With r2SCAN+rVV10, we obtain for AlCl3 [C2/m] an average Bader volume per Al atom of 4.1 Å³ and an average Bader volume per Cl atom of 28.0 Å³.
With r2SCAN, we obtain for MgNb2Pd9 [P4/mmm] an average Bader volume per Mg atom of 5.5 Å³, an average Bader volume per Nb atom of 12.7 Å³ and an average Bader volume per Pd atom of 16.9 Å³.